Calculated properties

[PBEsol ΔSCF on r2SCAN+rVV10 geometries] OH-terminated α-cristobalite SiO2(101) bearing 4.9 single Si–OH groups per square nanometer, C atom (in C5H7NiO2; bonded to H and 2 C) of the adsorbed product of the step O-H* + Ni(acac)2 → O-Ni(acac)* + Hacac, adsorbed at an areal density of 0.61/nm² (remark: not checked against measurements; the product may have lower forms): core-level C 1s binding-energy shift (relative to C bonded to H and 2 C in gaseous Ni(acac)2) = 0.50 eV
[HSE06 ΔSCF on r2SCAN+rVV10 geometries] hydroxyl-covered m-HfO2(-111) with terminal OH at 2.3/nm², bridging OH at 2.3/nm² and H2O at 2.3/nm², C atom (in C2H6In; bonded to 3 H and In; one of 2 alike) of the adsorbed product of the step O-H* + InMe3 → O-InMe2* + CH4, adsorbed at an areal density of 0.76/nm² (remark: not checked against measurements; the product may have lower forms): C 1s CLS (ref.: C bonded to 3 H and In in InMe3 gas) = -0.57 eV